DFT results

transition structure for forming Ga(CH$_{2}$)(CH$_{3}$)$_{2}$ and CHF$_{3}$ from Ga(CH$_{3}$)$_{3}$ and CF$_{3}$ by gas-phase abstraction, doublet reaction channel by ωB97X-D3(BJ) -> C-H distance (breaking bond) 1.29 Å, C-H Mayer bond order (breaking bond) 0.62, C-H distance (forming bond) 1.42 Å, C-H Mayer bond order (forming bond) 0.41
reactant complex of the gas-phase abstraction Cu(dmap)2 + OH → Cu(CH3N(CH3)CH2C(CH3)O)(dmap) + H2O, singlet; dmap: 1-dimethylamino-2-propoxide by ωB97X-D3(BJ) -> C-H distance (bond that the reaction breaks) 1.11 Å, C-H Mayer bond order (bond that the reaction breaks) 0.90, O-H distance (bond that the reaction forms) 2.33 Å, O-H Mayer bond order (bond that the reaction forms) 0.00
transition state of the gas-phase abstraction Nb((CH3)3CN)(N(CH3)2)3 + OH → Nb(CH3C(CH2)(CH3)N)(N(CH3)2)3 + H2O, doublet reaction channel by ωB97X-D3(BJ) -> C-H distance (breaking bond) 1.23 Å, C-H Mayer bond order (breaking bond) 0.67, O-H distance (forming bond) 1.31 Å, O-H Mayer bond order (forming bond) 0.39
the gas-phase abstraction Al(CH3)2Cl + F → Al(CH2)(CH3)Cl + HF by ωB97X-D3(BJ) -> C-H distance (reacting bond in the first reactant) 1.10 Å, C-H Mayer bond order (reacting bond in the first reactant) 0.93, Hirshfeld charge on the Al in the first reactant 0.58 e, Hirshfeld charge on the C at the reaction site in the first reactant -0.31 e
reactant complex of the gas-phase abstraction Rh(Me-amd)(CO)2 + CH3 → Rh(CH3NC(CH2)NCH3)(CO)2 + CH4, doublet; Me-amd: N,N'-dimethylacetamidinate by ωB97X-D3(BJ) -> C-H distance (bond that the reaction breaks) 1.10 Å, C-H Mayer bond order (bond that the reaction breaks) 0.93, C-H distance (bond that the reaction forms) 2.84 Å, C-H Mayer bond order (bond that the reaction forms) 0.03
In(CH$_{3}$)$_{3}$···F pre-reaction complex for gas-phase abstraction leading to In(CH$_{2}$)(CH$_{3}$)$_{2}$ + HF, S = 1/2 by ωB97X-D3(BJ) -> C-H distance (bond that the reaction breaks) 1.09 Å, C-H Mayer bond order (bond that the reaction breaks) 0.95, F-H distance (bond that the reaction forms) 2.60 Å, F-H Mayer bond order (bond that the reaction forms) 0.00
abstraction reaction Ga(C$_{2}$H$_{5}$)$_{3}$ + CF$_{3}$ → Ga(C$_{2}$H$_{4}$)(C$_{2}$H$_{5}$)$_{2}$ + CHF$_{3}$ in the gas phase by ωB97X-D3(BJ) -> C-H distance (reacting bond in the first reactant) 1.10 Å, C-H Mayer bond order (reacting bond in the first reactant) 0.97, Hirshfeld charge on the Ga in the first reactant 0.50 e, Hirshfeld charge on the C at the reaction site in the first reactant -0.13 e
gas-phase abstraction Ru(Me-amd)2(CO)2 + CH3 → Ru(CH3NC(CH3)NCH2)(Me-amd)(CO)2 + CH4, Me-amd: N,N'-dimethylacetamidinate by ωB97X-D3(BJ) -> C-H distance (reacting bond in the first reactant) 1.10 Å, C-H Mayer bond order (reacting bond in the first reactant) 0.96, Hirshfeld charge on the Ru in the first reactant 0.42 e, Hirshfeld charge on the C at the reaction site in the first reactant -0.07 e